{"compound": "orthorhombic silicon(IV) sulfide(0 1 0)", "space_group": "#72", "method": "r2SCAN+rVV10", "specific surface energy [J/m2]": 0.11}